Simulation summary

Q: What does PBEsol ΔSCF give for BeCa2F6 (C2/c)?
A: The Stokes shift of the Ce³⁺ emission is 0.45 eV.

Q: What does PBEsol ΔSCF give for YKSiS4 (P2_1)?
A: The Stokes shift of the Ce³⁺ emission is 0.34 eV.